## Hf3AuCu2Zn3 in P-62m, (10-10) surface, 12.0 Å film
optB88-vdW results
work function: 3.64 eV

## FeWO4Cl in P4/nmm
TASK results
remark: not the ground state
largest spin moment on one atom: 4.219 μB